At the SevenNet-0 (machine-learned potential) level, CuIr<sub>2</sub>Zr in P4/mmm, No. 123 shows an isotropic shear modulus μ (Hill approximation) of 57.85 GPa, an isotropic Young's modulus in the Voigt–Reuss–Hill (VRH) scheme of 160.6 GPa, a c<sub>11</sub> of 304.9 GPa, a c<sub>12</sub> of 191.3 GPa, a c<sub>13</sub> of 210.6 GPa and a c<sub>33</sub> of 316.4 GPa. According to SOGGA, Sc substituting for Cu (site 1 of 2) in kesterite Cu2ZnSnSe4 in I-4 (1 in 10) (remark: doubtful: it includes the strain energy of another functional's geometry) has a substitutional energy of -1.48 eV. According to DFT-HSE06, a substitutional Li impurity at the Ru site (LiRu) in orthorhombic RuB<sub>2</sub> (site fraction 1/8) has a substitutional energy of 2.76 eV. According to DFT-r2SCAN, a substitutional Co impurity at the Pd site (CoPd) in PdMnNb<sub>2</sub> in P4/mmm, No. 123 (site fraction 1/8) has a lattice parameter a of 2.913 Å, a lattice constant c of 7.165 Å, an avg. dopant–NN distance (12 neighbors) of 2.841 Å and a relative change in volume per atom of -0.858 %. At the DFT-r2SCAN level, an ultrathin sheet of HfSSe shows a lattice parameter a of 3.704 Å, a lattice parameter b of 6.406 Å, a mean nearest-neighbor separation of 2.578 Å, a separation of the outermost nuclei along the surface normal of 3.163 Å and a mean Se–neighbor distance (3 nearest neighbors) of 2.675 Å. According to DFT-r2SCAN, FeNi<sub>3</sub> in P6<sub>3</sub>/mmc, No. 194 has an E<sub>form</sub> of -0.11 eV atom⁻¹. According to DFT-PBEsol, a substitutional Sr impurity at the Ca site (SrCa) (next to 6 Au and 2 Pd) in Au<sub>5</sub>PdCa<sub>6</sub> in C2/m, No. 12 (site fraction 1/18) has a mean density of states in a window of roughly ±0.4 eV centred on E<sub>F</sub> of 0.557 states/eV per atom. At the DFT-r2SCAN level, a substitutional In impurity at the Al site (InAl) (site 1 of 5) in Al<sub>5</sub>Ag<sub>4</sub>Ni in Pm, No. 6 (site fraction 1/20) shows a lattice parameter a of 2.927 Å, a lattice parameter b of 4.243 Å, a lattice constant c of 12.75 Å, an avg. dopant–NN distance (12 neighbors) of 2.918 Å and a relative change in volume per atom of 1.341 %. According to DFT-PBEsol, a GaCuLaCa(110) slab in F-43m, No. 216 (10.2 Å thick) has a work function φ of 3.05 eV. According to DFT-PBEsol, a Ce<sub>4</sub>N<sub>2</sub>Se<sub>3</sub>(010) slab in C2/c, No. 15 (9.9 Å thick) has a total magnetic moment per atom of 0.40 Bohr magnetons per atom. At the HSEsol level, an ultrathin sheet of MoWSTe<sub>3</sub> in P2<sub>1</sub>/m, No. 11 (1L) (remark: doubtful) shows an EA of 3.95 eV. According to HISS, a CoU(110) slab in I2<sub>1</sub>3, No. 199 (13.2 Å thick) (remark: doubtful: it includes the strain energy of another functional's geometry) has a surface energy σ of 1.79 J/m^2.